Calculated properties

[DFT-r2SCAN] one additional H atom incorporated in an amorphous Ta₄N matrix, one cell, ground-state site, nearby Ta at 1.95, 1.98, 2.06 and 2.09 Å (remark: a learned potential made the glass): vibrational frequency of H in the fixed host (lowest of three modes) = 724 cm⁻¹, vibrational frequency of H in the fixed host (middle of three modes) = 1221 cm⁻¹, vibrational frequency of H in the fixed host (highest of three modes) = 1287 cm⁻¹
[rev-vdW-DF2] the transition state for diffusion of H into the Al/Ru-terminated RuAl(110) surface, 1.3 H atoms/nm², between its most stable site on the surface and that up to 2.15 Å deep: vibrational frequency of H in the fixed host (lower of two modes across the path) = 704 cm⁻¹, vibrational frequency of H in the fixed host (higher of two modes across the path) = 1433 cm⁻¹